Calculated properties

- gaseous ScCl2Br, name: bromodichloroscandium: ωB97M-V//ωB97X-D3(BJ) positive-ion energy change on relaxing from the neutral's geometry -0.60 eV, negative-ion energy change on relaxing from the neutral's geometry -0.28 eV
- gaseous CrCl2, name: chromium dichloride: ωB97M-V//ωB97X-D3(BJ) positive-ion energy change on relaxing from the neutral's geometry -0.31 eV, negative-ion energy change on relaxing from the neutral's geometry -0.40 eV